Relaxed structures from a DFT study of Li on Ga's site at the threading edge (a-type) dislocation in GaN (P63mc)

They can include metastable forms and reference structures, such as a clean host or a free molecule. Learned potentials proposed many of the starting structures, and made any amorphous part.

The defect in the dipole's cell (Ga339LiN340, charge -2), relaxed in r2SCAN:
680
Lattice="27.1054 0 -0.0001 1.511 27.6512 -0.0001 0 0 10.3674" pbc="T T T"
Ga 12.825 1.761 -0.001
Ga 4.122 4.733 0.001
Ga 7.869 4.748 0.002
Ga 19.522 7.012 0
Ga 22.718 7.036 -0.001
Ga 16.335 7.072 -0.001
Ga 17.973 9.809 0.003
Ga 21.072 9.777 0.003
Ga 14.911 9.944 0.003
Ga 24.162 9.855 0.004
Ga 27.192 10.049 0.003
Ga 11.896 10.127 0.003
Ga 8.968 10.413 -0.001
Ga 19.517 12.552 0.003
Ga 22.575 12.574 0.003
Ga 16.496 12.699 0.001
Ga 25.583 12.771 0.001
Ga 13.501 12.895 0.002
Ga 1.44 13.059 0.001
Ga 10.526 13.121 0.003
Ga 4.449 13.265 0.002
Ga 7.513 13.284 0.003
Ga 15.077 15.667 -0.001
Ga 26.975 15.772 0
Ga 12.079 15.862 0.003
Ga 2.891 15.974 0.003
Ga 9.045 16.013 0.004
Ga 5.966 16.054 0.004
Ga 19.644 18.117 0.002
Ga 16.728 18.427 0.002
Ga 13.698 18.604 0.001
Ga 1.266 18.685 0.001
Ga 10.622 18.745 0.003
Ga 4.374 18.795 0.002
Ga 7.504 18.814 0.003
Ga 18.833 21.136 0.046
Ga 21.063 23.704 0.037
Ga 17.515 23.889 0.04
Ga 14.146 24.066 0
Ga 19.349 26.472 -0.001
Ga 22.719 26.491 0.002
Ga 15.95 26.649 0.008
N 17.976 9.816 1.948
N 21.076 9.781 1.947
N 24.169 9.861 1.947
N 14.904 9.951 1.95
N 11.875 10.139 1.948
N 27.21 10.057 1.946
N 3.035 10.376 1.928
N 8.941 10.415 1.929
N 5.987 10.648 1.905
N 19.524 12.562 1.938
N 22.572 12.584 1.937
N 16.5 12.701 1.943
N 25.58 12.778 1.941
N 13.503 12.906 1.946
N 1.435 13.067 1.94
N 10.529 13.13 1.942
N 4.436 13.291 1.934
N 7.523 13.311 1.934
N 21.037 15.295 1.919
N 18.042 15.426 1.931
N 24.021 15.476 1.93
N 15.07 15.668 1.942
N 26.974 15.781 1.94
N 12.079 15.872 1.944
N 2.885 15.987 1.941
N 9.052 16.026 1.943
N 5.967 16.065 1.943
N 19.578 18.103 1.91
N 22.485 18.138 1.903
N 16.664 18.408 1.935
N 25.369 18.496 1.933
N 13.667 18.61 1.942
N 1.287 18.692 1.941
N 4.381 18.798 1.946
N 7.504 18.817 1.947
N 10.611 18.751 1.946
N 18.512 21.077 1.903
N 23.479 21.176 1.92
N 15.451 21.289 1.943
N 26.591 21.34 1.941
N 12.293 21.442 1.948
N 2.683 21.482 1.949
N 21.281 23.712 1.932
N 17.36 23.918 1.93
N 19.524 1.532 1.962
N 16.195 1.585 1.963
N 22.873 1.593 1.962
N 26.26 1.736 1.962
N 12.81 1.756 1.964
N 2.564 1.915 1.965
N 9.418 1.928 1.967
N 5.994 2.09 1.973
N 17.883 4.279 1.96
N 21.166 4.268 1.96
N 24.479 4.345 1.96
N 14.588 4.37 1.962
N 0.735 4.501 1.964
N 11.239 4.538 1.965
N 4.169 4.71 1.973
N 7.817 4.727 1.974
N 19.524 7.011 1.955
N 22.734 7.034 1.955
N 16.323 7.074 1.956
N 25.957 7.15 1.956
N 13.12 7.21 1.958
N 2.093 7.364 1.955
N 9.89 7.411 1.956
N 5.21 7.796 1.955
N 6.779 7.806 1.956
N 5.896 21.549 1.952
N 9.103 21.535 1.952
N 24.631 23.912 1.954
N 14.086 24.062 1.956
N 27.98 24.086 1.953
N 4.204 24.225 1.956
N 10.788 24.211 1.957
N 7.501 24.269 1.958
N 19.36 26.441 1.967
N 22.756 26.501 1.966
N 15.918 26.661 1.965
N 26.163 26.651 1.959
N 2.452 26.82 1.96
N 12.542 26.819 1.961
N 5.832 26.97 1.964
N 9.175 26.97 1.964
Ga 19.878 19.989 2.486
Ga 22.112 19.982 2.474
Ga 17.854 0.64 2.585
Ga 21.204 0.677 2.589
Ga 14.471 0.822 2.592
Ga 24.59 0.828 2.589
Ga 0.89 1.002 2.591
Ga 11.087 0.999 2.591
Ga 4.309 1.171 2.589
Ga 7.682 1.171 2.589
Ga 16.222 3.425 2.591
Ga 19.519 3.37 2.591
Ga 22.834 3.427 2.591
Ga 12.882 3.585 2.593
Ga 26.187 3.568 2.592
Ga 2.484 3.752 2.596
Ga 9.501 3.765 2.597
Ga 5.996 3.965 2.597
Ga 17.909 6.118 2.593
Ga 21.134 6.105 2.593
Ga 14.688 6.21 2.593
Ga 24.374 6.18 2.593
Ga 0.528 6.334 2.593
Ga 11.45 6.374 2.593
Ga 3.817 6.531 2.594
Ga 8.175 6.55 2.596
Ga 19.518 8.849 2.596
Ga 16.402 8.914 2.597
Ga 22.647 8.871 2.596
Ga 25.755 8.984 2.598
Ga 13.324 9.053 2.598
Ga 1.698 9.188 2.599
Ga 10.29 9.242 2.6
Ga 4.609 9.552 2.594
Ga 7.377 9.567 2.593
Ga 21.055 11.613 2.594
Ga 17.978 11.652 2.595
Ga 24.128 11.695 2.595
Ga 14.944 11.797 2.596
Ga 27.148 11.9 2.595
Ga 11.944 11.992 2.595
Ga 3.004 12.198 2.595
Ga 8.971 12.237 2.596
Ga 5.986 12.404 2.596
Ga 19.509 14.387 2.589
Ga 22.57 14.406 2.59
Ga 16.497 14.542 2.591
Ga 25.576 14.613 2.591
Ga 13.519 14.759 2.593
Ga 1.434 14.9 2.593
Ga 10.526 14.965 2.595
Ga 4.443 15.097 2.597
Ga 7.504 15.117 2.597
Ga 21.033 17.105 2.572
Ga 18.056 17.261 2.579
Ga 24.005 17.303 2.581
Ga 15.118 17.522 2.589
Ga 26.933 17.622 2.59
Ga 12.108 17.715 2.592
Ga 2.858 17.813 2.593
Ga 5.949 17.889 2.594
Ga 9.047 17.853 2.594
Ga 16.971 20.257 2.567
Ga 25.076 20.319 2.576
Ga 13.847 20.451 2.582
Ga 28.221 20.519 2.583
Ga 4.305 20.628 2.588
Ga 7.5 20.648 2.59
Ga 10.684 20.585 2.588
Li 19.095 22.895 2.598
Ga 22.942 22.969 2.564
Ga 15.755 23.124 2.567
Ga 26.337 23.161 2.577
Ga 2.568 23.312 2.583
Ga 12.421 23.277 2.583
Ga 5.864 23.384 2.587
Ga 9.139 23.37 2.587
Ga 21.066 25.5 2.577
Ga 17.591 25.662 2.58
Ga 24.484 25.735 2.578
Ga 14.209 25.887 2.581
Ga 27.89 25.914 2.585
Ga 10.838 26.05 2.586
Ga 4.169 26.063 2.587
Ga 7.506 26.111 2.587
N 17.913 6.125 4.547
N 21.129 6.114 4.547
N 14.71 6.214 4.547
N 24.35 6.185 4.546
N 0.448 6.326 4.543
N 11.533 6.363 4.544
N 3.561 6.49 4.524
N 8.436 6.509 4.525
N 19.516 8.842 4.541
N 16.403 8.904 4.541
N 22.643 8.864 4.54
N 13.34 9.038 4.54
N 25.74 8.972 4.538
N 1.66 9.168 4.535
N 10.331 9.22 4.537
N 4.537 9.537 4.506
N 7.452 9.553 4.507
N 17.967 11.631 4.535
N 21.055 11.596 4.534
N 24.138 11.675 4.534
N 14.937 11.779 4.538
N 27.155 11.883 4.535
N 11.939 11.972 4.539
N 3.001 12.191 4.527
N 8.976 12.23 4.528
N 5.987 12.368 4.516
N 19.498 14.35 4.521
N 22.586 14.372 4.521
N 16.491 14.524 4.53
N 25.587 14.598 4.529
N 13.511 14.738 4.538
N 1.442 14.887 4.533
N 10.517 14.951 4.536
N 4.45 15.079 4.531
N 7.496 15.098 4.532
N 21.037 17.018 4.49
N 18.08 17.245 4.512
N 23.99 17.291 4.511
N 15.138 17.507 4.535
N 26.922 17.608 4.532
N 12.11 17.7 4.539
N 2.856 17.802 4.537
N 9.042 17.841 4.539
N 5.946 17.88 4.538
N 20.246 19.864 4.54
N 21.816 19.874 4.53
N 17.117 20.242 4.54
N 24.946 20.302 4.534
N 13.887 20.442 4.543
N 28.184 20.517 4.542
N 4.294 20.63 4.544
N 7.497 20.65 4.545
N 10.692 20.583 4.545
N 26.316 23.17 4.547
N 2.563 23.328 4.548
N 12.426 23.288 4.55
N 5.862 23.398 4.549
N 9.138 23.383 4.549
N 24.481 25.76 4.549
N 17.849 0.696 4.554
N 21.204 0.706 4.557
N 14.469 0.853 4.557
N 24.592 0.857 4.553
N 0.891 1.032 4.555
N 11.084 1.027 4.557
N 4.314 1.205 4.56
N 7.675 1.204 4.561
N 19.521 3.396 4.552
N 22.833 3.447 4.553
N 16.219 3.452 4.553
N 12.888 3.603 4.555
N 26.18 3.588 4.553
N 2.471 3.767 4.561
N 9.512 3.779 4.562
N 5.995 4.027 4.574
N 22.89 22.963 4.553
N 15.77 23.127 4.552
N 21.044 25.586 4.56
N 17.6 25.744 4.555
N 14.202 25.917 4.55
N 27.891 25.941 4.55
N 4.173 26.091 4.553
N 7.504 26.133 4.553
N 10.829 26.076 4.554
N 19.216 22.958 4.686
Ga 4.884 7.713 5.089
Ga 7.11 7.727 5.091
Ga 19.521 1.543 5.178
Ga 16.194 1.599 5.179
Ga 22.859 1.6 5.18
Ga 12.825 1.761 5.182
Ga 26.247 1.753 5.181
Ga 2.555 1.933 5.182
Ga 9.431 1.94 5.182
Ga 5.997 2.117 5.179
Ga 17.883 4.285 5.181
Ga 21.161 4.276 5.181
Ga 14.596 4.377 5.18
Ga 24.465 4.354 5.181
Ga 0.71 4.509 5.179
Ga 11.266 4.539 5.179
Ga 4.122 4.732 5.185
Ga 7.869 4.748 5.186
Ga 19.522 7.012 5.183
Ga 22.718 7.036 5.183
Ga 16.335 7.072 5.183
Ga 25.909 7.148 5.182
Ga 13.169 7.205 5.181
Ga 1.945 7.353 5.182
Ga 10.043 7.397 5.183
Ga 17.973 9.809 5.187
Ga 21.072 9.777 5.186
Ga 14.911 9.944 5.186
Ga 24.162 9.855 5.187
Ga 27.192 10.049 5.187
Ga 11.896 10.128 5.187
Ga 3.011 10.376 5.183
Ga 8.968 10.413 5.183
Ga 5.989 10.573 5.172
Ga 19.517 12.552 5.186
Ga 22.576 12.573 5.186
Ga 16.496 12.698 5.185
Ga 25.583 12.771 5.185
Ga 13.501 12.896 5.186
Ga 1.44 13.06 5.185
Ga 10.526 13.122 5.187
Ga 4.449 13.265 5.186
Ga 7.513 13.284 5.187
Ga 21.034 15.27 5.181
Ga 18.051 15.435 5.18
Ga 24.012 15.477 5.181
Ga 15.078 15.667 5.183
Ga 26.975 15.772 5.183
Ga 12.079 15.862 5.186
Ga 2.891 15.974 5.187
Ga 9.045 16.013 5.188
Ga 5.966 16.055 5.188
Ga 19.643 18.115 5.169
Ga 22.41 18.127 5.171
Ga 16.731 18.428 5.178
Ga 25.322 18.485 5.181
Ga 13.7 18.606 5.183
Ga 1.266 18.685 5.185
Ga 10.622 18.745 5.186
Ga 4.374 18.795 5.186
Ga 7.504 18.814 5.187
Ga 23.204 21.148 5.164
Ga 18.859 21.156 5.167
Ga 15.579 21.289 5.167
Ga 26.497 21.335 5.173
Ga 12.338 21.445 5.179
Ga 2.652 21.488 5.179
Ga 9.116 21.539 5.182
Ga 5.89 21.556 5.182
Ga 20.979 23.678 5.167
Ga 17.568 23.874 5.169
Ga 24.541 23.911 5.174
Ga 14.154 24.066 5.174
Ga 27.949 24.099 5.177
Ga 4.197 24.241 5.18
Ga 10.81 24.222 5.18
Ga 7.506 24.282 5.181
Ga 19.349 26.472 5.167
Ga 22.715 26.484 5.171
Ga 15.951 26.646 5.175
Ga 26.137 26.662 5.178
Ga 2.442 26.841 5.18
Ga 12.562 26.829 5.179
Ga 5.835 26.991 5.18
Ga 9.179 26.987 5.18
N 19.524 1.53 7.145
N 16.194 1.584 7.146
N 22.865 1.58 7.146
N 12.815 1.747 7.147
N 26.257 1.732 7.146
N 2.563 1.913 7.149
N 17.883 4.277 7.144
N 21.166 4.266 7.143
N 24.476 4.34 7.145
N 14.587 4.369 7.146
N 0.733 4.499 7.147
N 11.242 4.535 7.149
N 19.524 7.01 7.139
N 22.733 7.033 7.139
N 16.323 7.073 7.14
N 25.956 7.148 7.14
N 13.121 7.21 7.142
N 2.093 7.363 7.138
N 9.891 7.411 7.14
N 5.21 7.795 7.139
N 6.779 7.805 7.14
N 17.976 9.816 7.132
N 21.076 9.781 7.131
N 24.169 9.861 7.131
N 14.905 9.952 7.134
N 11.876 10.141 7.132
N 27.21 10.056 7.13
N 3.035 10.376 7.112
N 8.941 10.415 7.112
N 5.987 10.648 7.089
N 19.524 12.562 7.121
N 22.571 12.584 7.121
N 16.5 12.703 7.126
N 25.58 12.777 7.124
N 13.505 12.91 7.13
N 1.435 13.067 7.123
N 10.529 13.131 7.126
N 4.436 13.291 7.117
N 7.524 13.311 7.118
N 21.035 15.296 7.102
N 18.043 15.429 7.114
N 24.02 15.475 7.113
N 15.076 15.677 7.127
N 26.973 15.782 7.124
N 12.082 15.874 7.128
N 2.885 15.988 7.125
N 9.053 16.027 7.127
N 5.967 16.066 7.127
N 19.57 18.108 7.086
N 22.484 18.13 7.084
N 16.682 18.43 7.116
N 25.366 18.497 7.117
N 13.675 18.615 7.125
N 1.286 18.693 7.125
N 4.381 18.799 7.13
N 7.506 18.818 7.131
N 10.615 18.753 7.13
N 18.57 21.137 7.12
N 23.471 21.172 7.095
N 15.474 21.294 7.119
N 26.585 21.34 7.124
N 12.304 21.444 7.132
N 2.68 21.482 7.132
N 5.896 21.549 7.135
N 9.107 21.535 7.135
N 24.579 23.904 7.139
N 14.121 24.061 7.136
N 27.966 24.083 7.138
N 4.201 24.224 7.14
N 10.799 24.21 7.141
N 7.504 24.268 7.142
N 19.353 26.454 7.143
N 22.73 26.467 7.144
N 15.932 26.637 7.142
N 26.152 26.642 7.143
N 2.448 26.817 7.143
N 12.549 26.814 7.144
N 5.832 26.969 7.147
N 9.177 26.969 7.148
N 9.42 1.925 7.15
N 5.995 2.088 7.157
N 4.168 4.709 7.157
N 7.818 4.726 7.158
N 21.065 23.642 7.167
N 17.487 23.884 7.157
Ga 19.9 19.943 7.687
Ga 22.129 19.967 7.66
Ga 17.853 0.651 7.772
Ga 21.195 0.663 7.771
Ga 14.475 0.814 7.775
Ga 24.587 0.822 7.773
Ga 0.889 1 7.775
Ga 11.088 0.996 7.776
Ga 4.309 1.17 7.773
Ga 7.683 1.169 7.773
Ga 16.22 3.425 7.775
Ga 19.521 3.37 7.775
Ga 22.831 3.42 7.775
Ga 12.884 3.58 7.777
Ga 26.186 3.565 7.776
Ga 2.483 3.75 7.78
Ga 9.502 3.764 7.781
Ga 5.997 3.964 7.781
Ga 17.909 6.117 7.777
Ga 21.134 6.104 7.777
Ga 14.688 6.21 7.777
Ga 24.373 6.177 7.777
Ga 0.528 6.333 7.776
Ga 11.451 6.372 7.777
Ga 3.817 6.53 7.778
Ga 8.176 6.549 7.779
Ga 19.518 8.848 7.78
Ga 16.402 8.914 7.781
Ga 22.647 8.87 7.78
Ga 25.755 8.983 7.781
Ga 13.325 9.053 7.782
Ga 1.698 9.188 7.783
Ga 10.291 9.242 7.783
Ga 4.609 9.552 7.777
Ga 7.377 9.567 7.777
Ga 21.054 11.613 7.778
Ga 17.978 11.651 7.779
Ga 24.127 11.695 7.779
Ga 14.945 11.798 7.779
Ga 27.148 11.899 7.778
Ga 11.945 11.994 7.779
Ga 3.004 12.198 7.779
Ga 8.972 12.238 7.779
Ga 5.986 12.405 7.78
Ga 19.509 14.386 7.774
Ga 22.569 14.407 7.774
Ga 16.498 14.543 7.775
Ga 25.576 14.613 7.774
Ga 13.523 14.764 7.776
Ga 1.433 14.9 7.777
Ga 10.528 14.966 7.779
Ga 4.443 15.097 7.78
Ga 7.505 15.118 7.781
Ga 21.03 17.102 7.755
Ga 18.055 17.258 7.768
Ga 24.005 17.299 7.766
Ga 15.128 17.532 7.772
Ga 26.931 17.623 7.773
Ga 12.113 17.717 7.776
Ga 2.857 17.814 7.777
Ga 5.949 17.889 7.778
Ga 9.05 17.854 7.778
Ga 16.971 20.264 7.766
Ga 25.075 20.319 7.761
Ga 13.857 20.453 7.765
Ga 28.218 20.52 7.767
Ga 4.305 20.628 7.772
Ga 7.502 20.649 7.773
Ga 10.69 20.587 7.771
Ga 19.147 22.906 7.768
Ga 22.905 22.936 7.757
Ga 15.76 23.114 7.762
Ga 26.318 23.158 7.759
Ga 2.562 23.312 7.767
Ga 12.434 23.276 7.766
Ga 5.864 23.384 7.77
Ga 9.144 23.37 7.77
Ga 21.039 25.527 7.767
Ga 17.598 25.702 7.774
Ga 24.474 25.727 7.767
Ga 14.21 25.887 7.771
Ga 27.886 25.911 7.769
Ga 10.84 26.048 7.771
Ga 4.168 26.062 7.771
Ga 7.507 26.11 7.771
N 17.849 0.696 9.74
N 21.205 0.706 9.736
N 14.469 0.851 9.737
N 24.592 0.857 9.736
N 0.891 1.032 9.739
N 11.084 1.027 9.74
N 4.314 1.205 9.744
N 7.675 1.204 9.744
N 19.522 3.396 9.736
N 22.833 3.448 9.735
N 16.219 3.451 9.737
N 12.888 3.602 9.737
N 26.18 3.589 9.736
N 2.471 3.767 9.744
N 9.512 3.779 9.745
N 17.913 6.125 9.731
N 21.129 6.114 9.73
N 14.71 6.214 9.73
N 24.35 6.186 9.729
N 0.448 6.326 9.726
N 11.533 6.363 9.728
N 3.561 6.49 9.707
N 8.436 6.509 9.709
N 19.516 8.843 9.724
N 16.403 8.904 9.724
N 22.643 8.864 9.724
N 13.34 9.038 9.724
N 25.74 8.972 9.722
N 1.66 9.168 9.718
N 10.331 9.22 9.72
N 4.537 9.537 9.689
N 7.451 9.553 9.69
N 17.967 11.631 9.718
N 21.054 11.596 9.718
N 24.138 11.676 9.717
N 14.937 11.779 9.721
N 27.155 11.883 9.719
N 11.939 11.972 9.723
N 3.001 12.191 9.71
N 8.976 12.23 9.712
N 5.987 12.368 9.7
N 19.497 14.351 9.705
N 22.585 14.373 9.705
N 16.491 14.525 9.714
N 25.587 14.598 9.713
N 13.511 14.738 9.721
N 1.442 14.887 9.716
N 10.517 14.951 9.72
N 4.45 15.079 9.715
N 7.496 15.098 9.716
N 21.034 17.02 9.672
N 18.081 17.249 9.697
N 23.989 17.29 9.695
N 15.137 17.507 9.716
N 26.922 17.607 9.715
N 12.109 17.699 9.722
N 2.856 17.802 9.72
N 9.042 17.841 9.723
N 5.945 17.88 9.722
N 20.246 19.867 9.719
N 21.821 19.874 9.712
N 17.1 20.241 9.71
N 24.947 20.301 9.718
N 13.883 20.44 9.724
N 28.184 20.517 9.725
N 4.294 20.63 9.727
N 7.497 20.65 9.728
N 10.69 20.583 9.727
N 19.213 22.95 9.746
N 22.906 22.953 9.716
N 15.754 23.117 9.72
N 26.319 23.169 9.726
N 2.563 23.328 9.73
N 12.424 23.288 9.73
N 5.862 23.398 9.732
N 9.137 23.383 9.732
N 21.044 25.594 9.735
N 17.602 25.747 9.733
N 24.48 25.76 9.734
N 14.203 25.916 9.736
N 27.891 25.942 9.733
N 4.173 26.091 9.736
N 7.504 26.133 9.736
N 10.829 26.076 9.737
N 5.995 4.027 9.757
Ga 4.884 7.713 10.273
Ga 7.11 7.727 10.275
Ga 19.521 1.543 10.364
Ga 16.193 1.599 10.365
Ga 22.86 1.602 10.364
Ga 26.248 1.754 10.365
Ga 2.556 1.933 10.365
Ga 9.431 1.94 10.366
Ga 5.997 2.117 10.363
Ga 17.883 4.285 10.365
Ga 21.161 4.276 10.365
Ga 14.596 4.377 10.364
Ga 24.465 4.354 10.364
Ga 0.71 4.509 10.362
Ga 11.267 4.539 10.363
Ga 25.909 7.148 10.365
Ga 13.169 7.205 10.365
Ga 1.945 7.353 10.366
Ga 10.043 7.397 10.366
Ga 3.011 10.376 10.366
Ga 5.989 10.573 10.355
Ga 21.033 15.272 10.366
Ga 18.051 15.436 10.366
Ga 24.012 15.477 10.365
Ga 22.409 18.125 10.36
Ga 25.323 18.484 10.366
Ga 23.209 21.144 10.36
Ga 15.569 21.285 10.366
Ga 26.499 21.335 10.359
Ga 12.335 21.444 10.364
Ga 2.652 21.488 10.363
Ga 9.115 21.539 10.366
Ga 5.89 21.556 10.366
Ga 24.553 23.911 10.362
Ga 27.951 24.099 10.36
Ga 4.197 24.242 10.363
Ga 10.808 24.222 10.363
Ga 7.506 24.282 10.364
Ga 26.139 26.664 10.363
Ga 2.442 26.841 10.364
Ga 12.561 26.83 10.366
Ga 5.836 26.991 10.364
Ga 9.179 26.987 10.364
